Simulation summary

gas-phase reaction SnCl3(OEt) → SnCl3(OH) + C2H4; r²SCAN-D4//PBE0-D3(BJ) (remark: not checked against measurements); reaction enthalpy at 298 K: 65.7 kJ/mol
reaction AlH2(hfac)* → AlH(hfac)* + H* on Al-terminated θ-CuAl2(001), hfac: hexafluoroacetylacetonate; rev-vdW-DF2 (remark: this method puts whole depositions too far uphill); reaction energy (each species adsorbed separately): 0.00 eV
bare Ru(0001) versus α-cristobalite SiO2(101) with 4.9 single silanols per nm², initial uptake of RuO4 with no inhibitor, precursor pressure at the surface 10 Pa; transition-state theory on rev-vdW-DF2//r²SCAN+rVV10 (no better than guessing on published processes) (remark: this method missed its lab check on sticking probabilities; first steps on ideal surfaces, not a film's selectivity; the limits are for a further step that takes 1 s or no time; this approach missed its lab check on selectivity; uptake on Ru(0001) may be too high); lower limit of log10 of the uptake rate on Ru(0001) over that on hydroxylated cristobalite (150 °C): 14.1; lower limit of log10 of the uptake rate on Ru(0001) over that on hydroxylated cristobalite (250 °C): 12.1; lower limit of log10 of the uptake rate on Ru(0001) over that on hydroxylated cristobalite (350 °C): 10.6; upper limit of log10 of the uptake rate on Ru(0001) over that on hydroxylated cristobalite (150 °C): 24.9; upper limit of log10 of the uptake rate on Ru(0001) over that on hydroxylated cristobalite (250 °C): 23.3; upper limit of log10 of the uptake rate on Ru(0001) over that on hydroxylated cristobalite (350 °C): 22.2
shorted FeCAP made of (111)-oriented Pca21 Hf<sub>0.5</sub>Zr<sub>0.5</sub>O<sub>2</sub> and Ru(0001) electrodes, 6 cation planes thick, ordered alloy, hcp Ru strained to fit the film, abrupt single-domain model, polarization counted from cubic fluorite, polarized from bottom to top, with one O vacancy just under cation plane 3 from the bottom (by its place in the cubic fluorite), on a site that is threefold in the bulk, one per 45 Å², neutral cell, planes counted from the interface that the polarization points away from; r²SCAN+rVV10 (remark: not checked against measurements); defect-induced band shift relative to the Fermi level in cation plane 1: -0.31 eV; defect-induced band shift relative to the Fermi level in cation plane 2: -0.80 eV; defect-induced band shift relative to the Fermi level in cation plane 3: -0.88 eV; defect-induced band shift relative to the Fermi level in cation plane 4: -0.72 eV; defect-induced band shift relative to the Fermi level in cation plane 5: -0.37 eV; defect-induced band shift relative to the Fermi level in cation plane 6: -0.06 eV
isolated Au adatom on Al(111); r²SCAN+rVV10 (remark: this method missed its lab check on metal adatoms); adsorption energy from the free atom (negative if bound): -3.699 eV
amorphous TiO<sub>2</sub> surface bearing 4.1 OH groups per nm², reaction Ru(tmm)(CO)3 → Ru(tmm)(CO)2* + CO (Ru(tmm)(CO)3 = tricarbonyl(trimethylenemethane)ruthenium) at a full inhibitor layer of aniline (bound by aniline + OH* → C6H6N* + H2O; 2.7 per nm²), less one molecule per cell,, 1.46 nm² of surface per supercell; rev-vdW-DF2//r²SCAN+rVV10 (remark: not checked against measurements; an unconfirmed saddle; one patch of a glass that a learned potential made); transition-state energy (relative to the separated reactants): 0.99 eV; activation barrier (from the adsorbed state): 1.63 eV; shift of the transition-state energy by the inhibitor (inhibited less uninhibited surface, each at its best site): -0.07 eV
Ir(111)-(2×2) with 0.25 ML of O in fcc sites, surface Ir atom (bonded to H and 9 Ir; 1.2 Å below the adsorbate-free surface's top heavy atom; one of 2 alike) beside intact adsorbed Ta(NMe2)5, adsorbate coverage of 0.98 per nm²; r²SCAN ΔSCF on r²SCAN+rVV10 geometries (remark: its lab check passed, but had no case like this; at best metastable, as a reacted form is lower); core-level Ir 4f7/2 binding energy (from the Fermi level, calibrated to one measured line): 60.29 eV; core-level Ir 4f7/2 binding-energy shift (relative to the substrate's own line): -0.52 eV; initial-state part of the Ir 4f7/2 shift (relative to the substrate's own line): -0.56 eV; final-state (screening) part of the Ir 4f7/2 shift (relative to the substrate's own line): 0.04 eV
gas-phase reaction WCl5(NiPr2) → WCl5 + NiPr2; PBE0-D3(BJ) (remark: not checked against measurements; spin-orbit coupling is treated only roughly); bond dissociation enthalpy at 298 K: 169.5 kJ/mol; reaction entropy at 298 K and 1 bar: 219 J/(mol K)
the aqueous cleavage of the Si-N bond of Si(OH)3-NH2 (a cluster model of silicon nitride) by water (helped by ethylenediamine), 3 further explicit waters, etchant at 1 mol/L, associative path; ωB97M-V/SMD//B3LYP-D4 (remark: this method missed its lab check); electronic energy of the product complex relative to the separated reactants: -98.8 kJ/mol
amorphous InGaZnO4 of low density (5.24 g/cm³), O atom (bonded to 2 Ga and 1 Zn; 2.71 Å from the defect) at an O vacancy holding two H (charge 0; as two H on metals; the missing O was bonded to 2 Ga and 1 Zn; nearest metals Ga at 1.7 Å, Ga at 1.9 Å, Zn at 3.4 Å, In at 3.9 Å and Ga at 4.1 Å); HSE06 on r²SCAN geometries (remark: such values missed their lab check; a learned potential made the glass); quadrupole coupling C_Q of ¹⁷O: 5.00 MHz
AlCl₃ on the (101) surface of α-cristobalite SiO₂ carrying 4.9 OCH₃ groups per nm², undissociated, 0.61 molecules/nm²; r²SCAN+rVV10 (remark: at best metastable, as a reacted form is lower in r2SCAN+rVV10); deformation energy of the surface: 0.49 eV; deformation energy of the adsorbate: 0.46 eV; interaction energy of the deformed adsorbate and surface: -2.59 eV; nonlocal dispersion term of the adsorption energy: -0.38 eV; zero-point energy change on adsorption: 0.03 eV; highest harmonic wavenumber of the adsorbate: 559 cm-1
N at the Ru(0001)/TiN(111) coincidence interface with Ti-terminated TiN, most stable interstitial configuration, interfacial area of 1.01 nm² per solute, 16:13 surface-cell matching, rotated 13.9°, strains of 0.3% and 0.3% applied to TiN; r²SCAN (remark: not checked against measurements; an idealized interface, with no sites tried inside the TiN); segregation energy from an interstitial site in bulk Ru (negative if bound): -3.03 eV